With PBEsol, we obtain for KVMoO6 (Cm, No. 8) a mean atomic volume of 13.9 Å³/atom.